## SnGeSe<sub>2</sub> (space group R3m, #160)
r2SCAN+rVV10 results
shear modulus: 22 GPa
Young's modulus: 55 GPa

## FeAl<sub>7</sub>Si<sub>8</sub>O<sub>28</sub> (space group P1, #1)
DFT (r2SCAN) results
bulk modulus: 141 GPa

## NaHf<sub>3</sub>N<sub>4</sub> (space group C2/m, #12)
DFT (r2SCAN) results
bulk modulus: 217 GPa

## LiHfGe (space group I4/mmm)
DFT (r2SCAN) results
formation energy: -0.57 eV per atom

## Gd<sub>2</sub>Ni<sub>2</sub>O<sub>5</sub> (space group Ima2, #46)
r2SCAN+U results
volume: 12.4 Å³ per atom

## Zr<sub>4</sub>GaN<sub>2</sub>(130) slab (space group Cmcm, #63)
the study of adsorption in HSE06 (starting from r2SCAN's structures) results
adsorption energy of H by HSE06: -1.54 eV
adsorption energy of N by HSE06: -2.43 eV
adsorption energy of H less that of N by HSE06: 0.89 eV

## SrBe<sub>2</sub>P<sub>2</sub> (space group I4/mmm, #139)
hybrid DFT (HSE06) results
magnetic moment: 0.00 μB per atom

## SrGa<sub>2</sub>O<sub>4</sub> (space group P2<sub>1</sub>/c, #14), Na replacing Sr (Na<sub>Sr</sub>)
the study of a defect (r2SCAN, against HSE06's band edges, with one trapped carrier's self-interaction removed) results
defect's formation energy in mid-gap, under the growth that favours it: 0.85 eV

## CdZnTe<sub>2</sub>(100) slab (space group P-4m2, #115)
r2SCAN+rVV10 results
surface energy: 0.40 J/m²

## Tl<sub>2</sub>(IO<sub>3</sub>)<sub>3</sub> (space group P-1, #2)
DFT (r2SCAN) results
formation energy: -0.49 eV per atom

## ZrMoN (space group P4/nmm, #129)
DFT (r2SCAN) results
calculated band gap: 0.00 eV

## Tb<sub>3</sub>Cu<sub>2</sub>Ge<sub>4</sub>(40-1) slab (space group C2/m, #12)
DFT (r2SCAN) results
surface energy: 1.18 J/m²

## Na2C2O4 (space group P21/c)
hybrid DFT (HSE06) results
calculated band gap: 5.13 eV

## Rb2NaH3SeO6 (space group R3), no spin
DFT (r2SCAN) results
formation energy: -1.24 eV per atom

## AlSnO(BO<sub>3</sub>) (space group Pnma, #62)
derived from a search for surface states (r2SCAN) results
remark: may differ on a face or cut of like energy
share of the crystal's semilocal gap that the face keeps: 100 %

## MgZr(SO<sub>4</sub>)<sub>3</sub> (space group R-3, #148)
hybrid DFT (HSE06) results
calculated band gap: 6.09 eV

## Y<sub>5</sub>Cu<sub>2</sub> (space group C2/c, #15)
DFT (r2SCAN) results
adsorption energy of H2O by r2SCAN: -1.09 eV
adsorption energy of NH3 by r2SCAN: -1.10 eV
adsorption energy of H2O less that of NH3 by r2SCAN: 0.009 eV

## Nd4GeS3 (space group I4/mmm)
r2SCAN+rVV10 results
formation energy: -2.08 eV per atom

## CaPt<sub>2</sub>Al<sub>2</sub> (space group P4/nmm, #129)
DFT (r2SCAN) results
volume: 18.4 Å³ per atom

## BiSbTe<sub>3</sub> (space group P2/m, #10), H in an interstitial position (H<sub>i</sub>)
the study of a defect (r2SCAN+rVV10, against HSE06's band edges) results
defect's formation energy in mid-gap, under the growth that favours it: 1.60 eV

## NiIrO<sub>4</sub> (space group Cmmm, #65)
r2SCAN+U results
formation energy: -1.00 eV per atom

## Y2FeCrO6 (space group P21/c)
r2SCAN+U results
energy above competing phases: 3 meV/atom

## normal spinel CoGa<sub>2</sub>O<sub>4</sub>
r2SCANh results
volume: 10.3 Å³ per atom

## Fe<sub>8</sub>Ni (space group I4/mmm, #139)
DFT (PBEsol) results
magnetic moment: 2.19 μB per atom

## MnRh4In3 (space group P4/mmm)
r2SCAN+rVV10 results
formation energy: -0.54 eV per atom

## MgFe7Co24 (space group Pm-3m)
DFT (r2SCAN) results
magnetic moment: 1.93 μB per atom

## In<sub>12</sub>Sb<sub>3</sub>AsO<sub>28</sub> (space group C2/m, #12)
hybrid DFT (HSE06) results
calculated band gap: 2.37 eV

## Fe<sub>5</sub>Ni (space group Cmmm, #65)
r2SCAN+rVV10 results
calculated band gap: 0.00 eV

## Cu<sub>4</sub>TiTe<sub>4</sub>(210) slab (space group P-43m, #215)
DFT (r2SCAN) results
surface energy: 0.46 J/m²

## BeSnP2 (space group I-42d), Sb on Sn's site
r2SCAN, against HSE06's band edges results
defect's donor level, below the conduction-band bottom: 0.27 eV
defect's deepest level, from the nearer band edge: 0.27 eV

## ScInS<sub>3</sub> (space group Cmc2<sub>1</sub>, #36)
DFT (r2SCAN) results
volume: 24.1 Å³ per atom

## TiPd<sub>5</sub>Si(112) slab (space group P4/mmm, #123)
DFT (r2SCAN) results
adsorption energy of H by r2SCAN: -0.75 eV
adsorption energy of O by r2SCAN: -0.84 eV
adsorption energy of H less that of O by r2SCAN: 0.09 eV